First-principles data

Formula, Space group, Case, Functional, "Nearest-neighbour N–S distance, charge state +2 [Å]", Magnitude of the N displacement from its lattice site for defect charge +2 [Å], "Nearest-neighbour N–Zn distance, charge state 0 [Å]", Magnitude of the N displacement from its lattice site for defect charge 0 [Å]
zinc-blende ZnS, F-43m, N on S's site, HSE06, 1.68, 1.13, 1.99, 0.08